Computed values

Within rev-vdW-DF2, SrPdCl6 (R-3m) is found to have a calculated band gap of 0.6 eV.
CaFeNiSi₂ (I-4m2, tetragonal) (ε_biax = -3% in the (001) plane) was studied in r2SCAN, where its volume equals 14 Å³ per atom.